{"compound": "single gas-phase pair of neutral Be and Rb atoms", "system": "lowest electronic state found, head-on collision, by centre-of-mass energy", "method": "scalar-relativistic Hartree-Fock", "remark": "not checked against measurements", "closest-approach distance at 1 eV [Å]": 2.626, "closest-approach distance at 3 eV [Å]": 2.030, "closest-approach distance at 10 eV [Å]": 1.446, "closest-approach distance at 30 eV [Å]": 1.116, "closest-approach distance at 100 eV [Å]": 0.792, "closest-approach distance at 300 eV [Å]": 0.540}
{"compound": "PtAl2", "space_group": "Fm-3m", "system": "Cl migration by the interstitial mechanism, under 1 bar of Cl2, as if the solution stayed dilute and no compound formed", "method": "r²SCAN + harmonic transition-state theory", "remark": "not checked against measurements; a lower, broken-up form of the interstitial isn't counted; an unconverged hop may be higher; the barrier differs much at the rougher settings that chose the path", "base-10 logarithm of the permeability in atoms per meter per second at 100 °C": -17.9, "base-10 logarithm of the permeability in atoms per meter per second at 400 °C": -1.7, "base-10 logarithm of the permeability in atoms per meter per second at 800 °C": 5.8}
{"compound": "gas-phase EI fragmentation CClBrI + e⁻ → [CClBr]⁺ + I + 2e⁻", "method": "ωB97M-V//ωB97X-D3(BJ)", "remark": "not checked against measurements", "thermochemical threshold E_th(0 K) [eV]": 10.55}
{"compound": "reaction RhCp(CO)* → Rh(Cp)* + CO* on Rh(111)", "method": "harmonic transition-state theory on RPBE//rev-vdW-DF2", "log10 of the rate constant of the forward reaction in s⁻¹ at 200 °C": 13.0, "log10 of the rate constant of the forward reaction in s⁻¹ at 300 °C": 13.1, "log10 of the rate constant of the forward reaction in s⁻¹ at 400 °C": 13.1, "base-10 logarithm of the per-site reverse rate constant in s⁻¹ at 300 °C and unit coverages": 6.6}
{"compound": "LaLuO3 (perovskite)", "system": "(001) film at -3% biaxial strain, space group P21/m, pseudocubic axes a ≤ b", "method": "DFT (LDA)", "remark": "the same calculation in r2SCAN+rVV10 missed its lab check; r2SCAN+rVV10 missed a lab check of how strain shifts anatase's soft mode", "soft-mode frequency ω_s in the a direction [cm⁻¹]": 141, "wavenumber of the soft transverse optical phonon polarised along b [cm⁻¹]": 65, "c-axis soft-mode frequency [cm⁻¹]": 72, "fraction of the a-axis ionic permittivity due to the soft mode": 0.16, "proportion of the ionic dielectric response along b arising from the soft phonon": 0.41, "proportion of the ionic dielectric response along c arising from the soft phonon": 0.25}
{"compound": "bare wurtzite ZnO(10-10)", "system": "reaction ZnCl2(NMe3)* + NMe3(g) → ZnCl2(NMe3)2* at a top Zn atom (originally bonded to 3 O), 1.34 nm² cell", "method": "rev-vdW-DF2//r²SCAN+rVV10", "remark": "not checked against measurements; a state may be metastable", "reaction energy of ligand uptake [eV]": -0.50}
{"compound": "amorphous SiO2 with 4.1 OH per nm², carrying the product of O-H* + MoCp2H2 → O-MoH(C5H5)2* + H2", "system": "reaction MoH(C5H5)2* + H2 → MoH2(C5H5)2* + H* (with that H on an atom that held the fragment), 1.45 nm² cell, gas at 10 Pa", "method": "transition-state theory on r²SCAN+rVV10", "remark": "not checked against measurements; a by-product's leaving isn't counted; a product has no bond to the surface, and might desorb; an approximate top, which may be no true saddle; one patch of a glass that a learned potential made; other bonds change too; the precursor's own reaction is doubtful; the product can fall back, so it assumes a further step that takes 1 s; the slab has a lower form", "log10(r_net / s⁻¹) per site at 150 °C, competing reactions neglected": -10.2, "log10(r_net / s⁻¹) per site at 250 °C, competing reactions neglected": -8.8, "log10(r_net / s⁻¹) per site at 350 °C, competing reactions neglected": -9.1, "log10(r_net / s⁻¹) per site at 450 °C, competing reactions neglected": -9.3}
{"compound": "gaseous Cu(CH3CH(CH3)NC(CH2)NCH(CH3)CH3)", "method": "ωB97M-V//ωB97X-D3(BJ)", "lowest-energy spin multiplicity": 2}
{"compound": "clean Si(001)-2×1", "system": "band of the Si-H stretch of SiH bonded to three Si (one mode per cell) at the reacting site after the step GeH4(g) → GeH3* + H* (at neighbouring atoms of two dimers in one row (bare Si and bare Ge)), 2.4 nm² cell", "method": "r²SCAN+rVV10", "remark": "not checked against measurements; this method's intensities are noisy on Si and Ge, and weak ones by twofold or more; the product may have lower forms", "IR band intensity per simulation cell (electric field along the surface normal) [km/mol]": 12}
{"compound": "gas-phase reaction ZnH(NH2)⁻ → ZnH⁻ + NH2", "method": "ωB97M-V//ωB97X-D3(BJ)", "remark": "not checked against measurements; more diffuse functions might bind the anion more; the ion is at best metastable", "ΔE of dissociation at 0 K [eV]": 2.38}
{"compound": "intact O2 molecule in the interstitial space of amorphous In–Ga–Zn oxide (In/Ga/Zn = 1/2/1)", "method": "HSE06 (relaxed in HSE06)", "remark": "a learned potential made the glass; not checked against measurements, and a related check on crystals missed", "standard deviation over sites beside voids of the effective correlation energy U [eV]": 0.34}
{"compound": "atomic fluorine overlayer on the molybdenum/nitrogen-terminated (001) facet of beta-phase Mo2N", "system": "1.08 nm² cell", "method": "rev-vdW-DF2", "work function of the adsorbate-covered surface at 9.3 per nm² [eV]": 7.08, "q_Bader per adsorbate (average, 9.3 nm⁻²) [e]": -0.58, "work function of the adsorbate-covered surface at 11.1 per nm² [eV]": 7.63, "q_Bader per adsorbate (average, 11.1 nm⁻²) [e]": -0.53, "work function of the adsorbate-covered surface at 13.0 per nm² [eV]": 7.78, "q_Bader per adsorbate (average, 13.0 nm⁻²) [e]": -0.54}
{"compound": "amorphous mixed oxide of indium, gallium and zinc in the atomic proportions 1:1:2", "system": "Zn atom (bonded to 4 O; 3.88 Å from the defect) at an O vacancy holding one H (charge -1; as H on metal; the missing O was bonded to 1 Ga and 2 Zn; nearest metals Zn at 1.6 Å, Zn at 1.9 Å, Ga at 2.0 Å, Zn at 2.9 Å and Ga at 3.3 Å)", "method": "LAK on r²SCAN geometries", "remark": "such values missed their lab check; a learned potential made the glass; it may ionize in a larger cell; metals trap two of the electrons, and in HSE06 such forms are almost never as stable as charge +1", "⁶⁷Zn quadrupole coupling constant (C_Q) [MHz]": -13.2}
{"compound": "the gas-phase dissociation InMe2(nBu) → InMe2 + nBu", "method": "PBE0-D3(BJ)//ωB97X-D3(BJ)", "remark": "not checked against measurements", "bond dissociation energy (BDE) at 0 K [eV]": 2.42}
{"compound": "a-Ta2O5 (4.7 OH/nm²)", "system": "reaction Hf(NMe2)4 → HfC8H24N4(H2)* (in which the surface's O-H bond parts, with what it took from the surface in brackets; Hf(NMe2)4 = tetrakis(dimethylamido)hafnium) at a full inhibitor layer of trimethoxy(propyl)silane (bound by Si(nPr)(OMe)3 + H* → SiC5H13O2* + CH4O; 1.6 per nm²), 1.27 nm² cell", "method": "optB88-vdW//r²SCAN+rVV10", "remark": "not checked against measurements; one patch of a glass that a learned potential made; the slab has a lower form", "ΔE, separated reactants → adsorbed products [eV]": -1.20}
{"compound": "C dangling bond (backed by three Si, a C adatom over a second-layer C) near the interface of SiO2 on the polar faces of 4H-SiC", "system": "0.5 Å into the amorphous SiO2 from interface 1, the Si face, (0001), of 4H-SiC against SiO2, total charge 0, reaction: C• + H2 → C-H + H", "method": "r²SCAN+rVV10", "remark": "one path at one site in one model; the released atom ends up bonded, not free; the same calculation in HSE06 missed its lab check", "barrier for the forward reaction [eV]": 0.56, "E_a,rev [eV]": 2.69, "total-energy change from initial to final state [eV]": -2.13}
{"compound": "gaseous ZrF(OH)⁺", "system": "doublet, cation of: fluoro(hydroxo)zirconium", "method": "ωB97X-D3(BJ)", "interatomic distance d(Zr-F) [Å]": 1.855, "interatomic distance d(Zr-O) [Å]": 1.847, "angle between the Zr–F and Zr–O bonds [°]": 114}
{"compound": "adlayer of iPr-dad on Si-terminated NiSi2(111)", "system": "1.54 nm² cell, iPr-dad: 1,4-diisopropyl-1,4-diazabutadiene", "method": "r²SCAN+rVV10//rev-vdW-DF2", "remark": "not checked against measurements", "average binding energy per adsorbate at 0.7 per nm², with negative meaning bound [eV]": -2.99, "average binding energy per adsorbate at 1.3 per nm², with negative meaning bound [eV]": -3.07, "average binding energy per adsorbate at 2.0 per nm², with negative meaning bound [eV]": -2.30}
{"compound": "a-InGaZnO4 cooled at a rate of 3 × 10¹² K/s", "system": "Zn atom (bonded to 4 O; 3.31 Å from the defect) at an O vacancy (charge +2; the missing O was bonded to 2 In and 1 Ga; nearest metals In at 2.5 Å, In at 2.6 Å, Ga at 2.6 Å, Ga at 3.2 Å and Zn at 3.2 Å)", "method": "HSE06 on r²SCAN geometries", "remark": "such values missed their lab check; a learned potential made the glass", "⁶⁷Zn quadrupole coupling constant (C_Q) [MHz]": -23.4}
{"compound": "4H-carborundum", "system": "Ti interstitial, net spin 1 μB at charge +3 and 2 μB at charge +2", "method": "DFT (r2SCAN)", "remark": "such values missed their lab check", "photoluminescence linewidth at 0 K for recombination of a conduction-band electron with the defect in charge state +3 [eV]": 0.39}
{"compound": "bare ruthenium(0001)", "system": "reaction Ru(dmpd)2 → C14H21Ru* + H* (by C-H scission; Ru(dmpd)2 = bis(2,4-dimethylpentadienyl)ruthenium) at a full inhibitor layer of butanethiol (bound by BuSH → C4H9S* + ½ H2; 5.7 per nm²), less one molecule per cell,, 1.57 nm² cell", "method": "r²SCAN+rVV10", "remark": "an unconfirmed saddle", "partial charge of the reacting Ru atom at the transition state from Bader analysis [e]": 0.01, "partial charge of the reacting C atom at the transition state from Bader analysis [e]": -0.08, "partial charge of the reacting H atom at the transition state from Bader analysis [e]": -0.10}
{"compound": "monoclinic hafnium(IV) oxide", "space_group": "P2_1/c, #14", "system": "C interstitial, charge +1, spin 1/2, about C1 symmetry, nucleus: O with 1 C at 1.42 Å and 3 Hf at 2.17 to 2.38 Å, 1.42 Å from the atom with the most spin", "method": "PBEsol on HSE06 geometries", "¹⁷O isotropic hyperfine coupling constant [MHz]": -11.5, "oxygen-17 anisotropic hyperfine constant b, defined by A∥ = a + 2b [MHz]": -15.1, "C_Q(¹⁷O) [MHz]": -6.50, "local spin population from Voronoi analysis [electrons]": 0.096}
{"compound": "dissociation of adsorbed cyclo[CCH(O)CHCHCHCH] into cyclo[CCH(O)CCHCHCH]* and H* on Mo(111)", "method": "RPBE//rev-vdW-DF2", "remark": "not checked against measurements", "ΔE_r (each adsorbed species calculated separately) [eV]": -0.20}
{"compound": "Σ3 (110) twist grain boundary in CsCl-type IrAl", "method": "LAK + Landauer transport", "remark": "the same calculation in r2SCAN missed its lab check on pure metals' clean boundaries", "specific resistance [fΩ m²]": 16.2, "mean electron reflectivity [%]": 82.0, "Landauer conductance per unit area [×10¹⁵ S/m²]": 0.05070}
{"compound": "alpha-diarsenic tritelluride", "space_group": "C2/m, #12", "system": "Sn at the Te position, on the 4i site with 3 As neighbours at a mean 2.80 Å", "method": "r²SCAN+rVV10 with HSE06 band edges", "remark": "a further charge may be stable; this method missed its lab check", "most positive stable charge state [e]": 0.00}
{"compound": "subsurface interstitial N under the Al/Ni-terminated NiAl(110) surface", "system": "1.4 N atoms/nm², most stable site up to 2.15 Å deep", "method": "BEEF-vdW on rescaled rev-vdW-DF2 geometries", "remark": "the same calculation in rev-vdW-DF2 missed its lab check on pure metals", "absorption energy of N relative to NH3(g) − 3/2 H2(g) (negative = exothermic) [eV]": 1.72, "energy difference ΔE with respect to N at the surface adsorption site [eV]": 0.97}
{"compound": "Ge-alloyed polar Pca2₁ Hf0.5Zr0.5O2 with Ge on 6.25% of cation sites", "system": "(111) film at -1% biaxial strain, one quasi-random Hf15Zr15Ge2O64 cell, uniform polarization reversal through the tetragonal structure", "method": "DFT (PBEsol)", "remark": "the same calculation in r2SCAN+rVV10 missed its lab check; the tetragonal structure is distorted; real films switch at far lower fields", "intrinsic E_c from the steepest slope of the path (forward) [MV/cm]": 7.1, "intrinsic switching field from the maximum slope of the energy path, backward [MV/cm]": 9.4}
{"compound": "amorphous mixed oxide of indium, gallium and zinc in the atomic proportions 10:1:1", "system": "Zn atom (neighbours O at 1.87, 1.91, 1.96 and 2.12 Å; nearest metal In at 3.01 Å; 2.76 Å from the defect) at interstitial H (charge +1; as a hydroxyl; nearest metals In at 2.5 Å, In at 2.6 Å, Zn at 2.8 Å, In at 3.1 Å and Ga at 3.3 Å)", "method": "DFT (r2SCAN)", "remark": "such values missed their lab check; a learned potential made the glass; the sign means little, as η is near 1", "⁶⁷Zn quadrupole coupling constant (C_Q) [MHz]": 25.2, "asymmetry parameter η of the electric field gradient tensor": 0.93}
{"compound": "a free-standing (010) film of 2 cation layers cut from polar orthorhombic (Pca21) Hf0.5Zr0.5O2", "system": "polar axis c, Hf and Zr in alternate planes, with 2 × (O replaced by 2 F) on each face per 27 Å² cell", "method": "r²SCAN on r²SCAN+rVV10 geometries", "remark": "not checked against measurements; it may have no barrier to the lower form; rough, as the bare film leaves this phase; only metastable", "reaction energy relative to the bare film per O replaced by 2 F, consuming HF and releasing H2O (negative if favorable) [eV]": -2.283}
{"compound": "SiFI3 adsorbed on Mo/Si-terminated tetragonal MoSi2(110)", "method": "detailed balance with unit sticking on optB88-vdW//rev-vdW-DF2", "remark": "the same calculation in rev-vdW-DF2 missed its lab check on binding energies", "log10 of the thermal desorption rate constant k_des in s⁻¹ at 200 °C": -15.3, "log10 of the thermal desorption rate constant k_des in s⁻¹ at 300 °C": -9.6, "log10 of the thermal desorption rate constant k_des in s⁻¹ at 400 °C": -5.7}
{"compound": "zinc-blende indium monophosphide", "space_group": "F-43m, #216", "system": "Au at the In position, charge -2", "method": "r²SCAN + T-matrix", "remark": "not checked against measurements; the defect's scattering is probably a little low; a weak resonance can come from the cell's size", "resonance frequency for phonon scattering [THz]": 1.2}
{"compound": "AlN(0001) with 0.75 ML NH2 + 0.25 ML NH3 on the surface Al atoms", "system": "tricarbonyl(2,3-dimethylbutadiene)ruthenium adsorbed, 1.00 nm² cell, gas at 10 Pa", "method": "transition-state theory on rev-vdW-DF2//r²SCAN+rVV10", "remark": "not checked against measurements; the polar slab has an unscreened field", "log₁₀ of the equilibrium fractional surface coverage of the undissociated molecule at 250 °C, reactions excluded": -9.4}